First-principles data

amorphous indium zinc oxide with an atomic In:Zn ratio of 5:1, O atom (of a hydroxyl; neighbours Zn at 1.98 Å (which has 4 O), Zn at 2.12 Å (5 O), In at 2.21 Å (6 O); H at 1.026 Å; 1.03 Å from the defect) at interstitial H (charge +1; as a hydroxyl; nearest metals Zn at 2.5 Å, Zn at 2.5 Å, In at 2.7 Å, In at 2.7 Å and In at 2.8 Å)
functional: r²SCAN with a full core hole
remark: such values missed their lab check; a learned potential made the glass
shift in the O K-edge absorption threshold with respect to the same atom without the defect: 2.16 eV
E_centroid(with defect) − E_centroid(without defect) for the same atom's O K-edge absorption: 1.38 eV

amorphous indium gallium oxide with an atomic In:Ga ratio of 1:1, O atom (neighbours Ga at 1.88 Å (which has 4 O), In at 2.08 Å (4 O), In at 2.13 Å (4 O); 2.35 Å from the defect) at an O vacancy (charge 0; the missing O was bonded to 3 In and 1 Ga; nearest metals In at 1.6 Å, In at 2.0 Å, Ga at 2.4 Å, In at 2.4 Å and In at 3.7 Å)
functional: r²SCAN with half a core hole
remark: such values missed their lab check; a learned potential made the glass
shift in the O K-edge absorption threshold with respect to the same atom without the defect: -0.34 eV
E_centroid(with defect) − E_centroid(without defect) for the same atom's O K-edge absorption: -0.36 eV

amorphous mixed oxide of indium, gallium and zinc in the atomic proportions 2:1:3, O atom (of a hydroxyl; neighbours In at 2.20 Å (which has 5 O), Zn at 2.26 Å (5 O), In at 2.40 Å (6 O); H at 1.005 Å; 1.0 Å from the defect) at interstitial H (charge +1; as a hydroxyl; nearest metals In at 2.5 Å, In at 2.6 Å, Ga at 2.6 Å, Zn at 2.7 Å and In at 2.7 Å)
functional: LAK with a full core hole on r²SCAN geometries
remark: such values missed their lab check; a learned potential made the glass
shift in the O K-edge absorption threshold with respect to the same atom without the defect: 1.96 eV
E_centroid(with defect) − E_centroid(without defect) for the same atom's O K-edge absorption: 1.08 eV

amorphous gallium zinc oxide with an atomic Ga:Zn ratio of 1:1, O atom (neighbours Ga at 1.82 Å (which has 4 O), Zn at 1.89 Å (3 O), Ga at 1.89 Å (4 O); 2.89 Å from the defect) at an O vacancy (charge +2; the missing O was bonded to 2 Ga and 2 Zn; nearest metals Ga at 1.9 Å, Zn at 2.2 Å, Zn at 2.3 Å, Ga at 3.3 Å and Zn at 3.6 Å)
functional: r²SCAN with half a core hole
remark: such values missed their lab check; a learned potential made the glass; includes a lasting rearrangement of the glass
shift in the O K-edge absorption threshold with respect to the same atom without the defect: -0.08 eV
E_centroid(with defect) − E_centroid(without defect) for the same atom's O K-edge absorption: -0.25 eV

amorphous mixed oxide of indium, gallium and zinc in the atomic proportions 2:3:1, O atom (neighbours Ga at 1.90 Å (which has 4 O), Zn at 2.03 Å (4 O), In at 2.08 Å (4 O), In at 2.41 Å (5 O); 2.58 Å from the defect) at an O vacancy (charge +2; the missing O was bonded to 4 In; nearest metals In at 2.0 Å, In at 2.3 Å, In at 2.3 Å, In at 2.4 Å and Ga at 3.8 Å)
functional: r²SCAN with half a core hole
remark: such values missed their lab check; a learned potential made the glass; includes a lasting rearrangement of the glass
shift in the O K-edge absorption threshold with respect to the same atom without the defect: -0.22 eV
E_centroid(with defect) − E_centroid(without defect) for the same atom's O K-edge absorption: -0.35 eV

amorphous gallium zinc oxide with an atomic Ga:Zn ratio of 2:1, O atom (neighbours Ga at 1.85 Å (which has 4 O), Zn at 1.94 Å (4 O), Zn at 2.09 Å (4 O), Zn at 2.14 Å (2 O); 2.93 Å from the defect) at an O vacancy (charge 0; the missing O was bonded to 1 Ga and 2 Zn; nearest metals Zn at 1.3 Å, Ga at 1.8 Å, Zn at 2.8 Å, Ga at 3.0 Å and Zn at 3.1 Å)
functional: LAK with a full core hole on r²SCAN geometries
remark: such values missed their lab check; a learned potential made the glass; includes a lasting rearrangement of the glass
shift in the O K-edge absorption threshold with respect to the same atom without the defect: 0.02 eV
E_centroid(with defect) − E_centroid(without defect) for the same atom's O K-edge absorption: -0.25 eV

amorphous gallium zinc oxide with an atomic Ga:Zn ratio of 5:1, O atom (neighbours Ga at 1.88 Å (which has 4 O), Ga at 1.90 Å (5 O), Ga at 1.91 Å (4 O); 2.16 Å from the defect) at an O vacancy (charge +2; the missing O was bonded to 2 Ga and 1 Zn; nearest metals Ga at 2.1 Å, Ga at 2.5 Å, Zn at 2.6 Å, Ga at 2.9 Å and Ga at 3.3 Å)
functional: r²SCAN with a full core hole
remark: such values missed their lab check; a learned potential made the glass; includes a lasting rearrangement of the glass
shift in the O K-edge absorption threshold with respect to the same atom without the defect: 0.67 eV
E_centroid(with defect) − E_centroid(without defect) for the same atom's O K-edge absorption: -0.39 eV

amorphous indium zinc oxide with an atomic In:Zn ratio of 1:1, O atom (of a hydroxyl; neighbours In at 2.08 Å (which has 5 O), In at 2.32 Å (6 O), In at 2.39 Å (6 O); H at 1.013 Å; 1.01 Å from the defect) at interstitial H (charge +1; as a hydroxyl; nearest metals Zn at 2.5 Å, In at 2.6 Å, In at 2.6 Å, In at 2.7 Å and In at 3.1 Å)
functional: r²SCAN with half a core hole
remark: such values missed their lab check; a learned potential made the glass; includes a lasting rearrangement of the glass
shift in the O K-edge absorption threshold with respect to the same atom without the defect: 1.84 eV
E_centroid(with defect) − E_centroid(without defect) for the same atom's O K-edge absorption: 1.77 eV

amorphous mixed oxide of indium, gallium and zinc in the atomic proportions 1:1:2, O atom (neighbours Zn at 1.88 Å (which has 3 O), In at 2.12 Å (5 O), In at 2.19 Å (5 O); 2.44 Å from the defect) at an O vacancy (charge +2; the missing O was bonded to 1 In and 3 Zn; nearest metals In at 2.1 Å, Zn at 2.3 Å, Zn at 2.5 Å, Zn at 2.8 Å and Ga at 3.4 Å)
functional: r²SCAN with a full core hole
remark: such values missed their lab check; a learned potential made the glass
shift in the O K-edge absorption threshold with respect to the same atom without the defect: -1.04 eV
E_centroid(with defect) − E_centroid(without defect) for the same atom's O K-edge absorption: -0.02 eV

amorphous In-Ga oxide (In:Ga = 1:2), O atom (neighbours Ga at 1.91 Å (which has 4 O), Ga at 1.93 Å (5 O), In at 2.05 Å (5 O); 1.44 Å from the defect) at an O vacancy (charge +2; the missing O was bonded to 1 In and 2 Ga; nearest metals Ga at 1.7 Å, Ga at 2.0 Å, In at 2.5 Å, Ga at 3.0 Å and Ga at 3.0 Å)
functional: LAK with a full core hole on r²SCAN geometries
remark: such values missed their lab check; a learned potential made the glass
shift in the O K-edge absorption threshold with respect to the same atom without the defect: 0.50 eV
E_centroid(with defect) − E_centroid(without defect) for the same atom's O K-edge absorption: -0.06 eV

amorphous mixed oxide of indium, gallium and zinc in the atomic proportions 1:3:2, O atom (neighbours Ga at 1.80 Å (which has 4 O), Ga at 1.86 Å (4 O), Zn at 2.05 Å (5 O); 3.01 Å from the defect) at an O vacancy (charge 0; the missing O was bonded to 1 In and 2 Ga; nearest metals Ga at 1.8 Å, In at 1.8 Å, Ga at 2.8 Å, Ga at 3.3 Å and Zn at 3.3 Å)
functional: r²SCAN with a full core hole
remark: such values missed their lab check; a learned potential made the glass
shift in the O K-edge absorption threshold with respect to the same atom without the defect: -0.49 eV
E_centroid(with defect) − E_centroid(without defect) for the same atom's O K-edge absorption: 0.51 eV

amorphous indium zinc oxide with an atomic In:Zn ratio of 1:5, O atom (of a hydroxyl; neighbours Zn at 1.99 Å (which has 4 O), Zn at 2.04 Å (4 O), Zn at 2.16 Å (5 O); H at 1.024 Å; 1.02 Å from the defect) at interstitial H (charge +1; as a hydroxyl; nearest metals Zn at 2.2 Å, Zn at 2.4 Å, Zn at 2.5 Å, Zn at 2.6 Å and Zn at 3.0 Å)
functional: r²SCAN with half a core hole
remark: such values missed their lab check; a learned potential made the glass; includes a lasting rearrangement of the glass
shift in the O K-edge absorption threshold with respect to the same atom without the defect: 1.59 eV
E_centroid(with defect) − E_centroid(without defect) for the same atom's O K-edge absorption: 1.58 eV

amorphous mixed oxide of indium, gallium and zinc in the atomic proportions 10:1:1, O atom (neighbours Ga at 1.89 Å (which has 3 O), In at 2.14 Å (5 O), In at 2.29 Å (5 O), In at 2.29 Å (6 O); 2.27 Å from the defect) at an O vacancy (charge 0; the missing O was bonded to 2 In and 1 Ga; nearest metals Ga at 1.5 Å, In at 1.6 Å, In at 2.3 Å, In at 3.2 Å and In at 3.5 Å)
functional: r²SCAN with half a core hole
remark: such values missed their lab check; a learned potential made the glass
shift in the O K-edge absorption threshold with respect to the same atom without the defect: -0.68 eV
E_centroid(with defect) − E_centroid(without defect) for the same atom's O K-edge absorption: -0.46 eV